First-principles data

Compound; Symmetry; Case; Functional; Remark; Result
tetragonal RhCo2Ni2Al5; No. 123; (101) face, 8.4-Å-thick slab; PBEsol; -; γ_surf 2.7 J m⁻²
rhombohedral YbAl3B4O12; No. 155; V_B^0 center (site 2 of 2), periodic cell with 40 atoms; HSEsol; "4f levels left out; 4f moments left out"; "computed widest DOS gap near the Fermi level EF 3.827 eV; computed ε(lowest unoccupied) − ε(highest occupied) 2.133 eV; net μ_spin per cell 3 μB; highest spin moment of any atom 0.805 μB"